When the (100) surface of tetragonal Cu₈P (copper phosphide) (I4/mmm, #139) (7.6 Å film) is calculated with HISS, the calculated band gap is 0.00 eV.
We ran PBEsol on the (100) surface of Mg8Bi (I4/mmm) (14.6 Å film) and found that its calculated band gap is 0.00 eV.
When the (100) surface of monoclinic AgIn intermetallic (P2₁/m, #11) (6.5 Å film) is calculated with HSE06, the calculated band gap is 0.00 eV.
When the (101) surface of Ni3AuZn2 (P4/mmm) (8.0 Å film) is calculated with AM05, the calculated band gap is 0.00 eV.
We ran HSE06 on the (112̄0) surface of trigonal RhNi₂Te₆ (rhodium nickel telluride) (P3̄1m, #162) (6.7 Å film) and found that its calculated band gap is 0.00 eV.
We ran r2SCAN-L on tetragonal MgRhZn intermetallic (I4/mmm, #139) and found that its calculated band gap is 0.00 eV.
We ran HSE06 on the (010) surface of monoclinic TiSnS₄ (titanium tin sulfide) (P2₁/c, #14) (9.2 Å film) and found that its calculated band gap is 1.00 eV.
We ran HSEsol on the (010) surface of monoclinic CsRb₂LaF₆ (cesium rubidium lanthanum fluoride) (C2/m, #12) (10.5 Å film) and found that its calculated band gap is 6.76 eV.